Computed values

- double perovskite barium indium tantalate, Ta antisite on the In site, in the growth that favours it most: r²SCAN with HSE06 band edges (remark: further charges may be stable) defect formation energy at the valence band maximum (q = +2) -6.90 eV, defect formation energy at the valence band maximum (q = +1) -2.21 eV, defect formation energy at the valence band maximum (q = 0) 2.53 eV, defect formation energy at the valence band maximum (q = -1) 7.31 eV, defect formation energy at the valence band maximum (q = -3) 18.08 eV, defect formation energy at the valence band maximum (q = -4) 23.57 eV
- cubic intermetallic DyCu4Ag in F-43m, (110) slab, outermost layer a half layer of Cu, subsurface DyCu2Ag: r2SCAN surface energy σ 1.65 J/m^2
- SrGaAlS<sub>4</sub> in P4/nbm, tetragonal, F-on-S substitution: HSE06 (remark: further charges may be stable) E(+1/-1) - E<sub>VBM</sub> 2.88 eV, E<sub>CBM</sub> - E(+1/-1) 0.86 eV
- larnite (calcium orthosilicate): r2SCAN enthalpy of formation -3.31 eV atom⁻¹ [experiment: formation enthalpy -2308 kJ/mol (monoclinic)]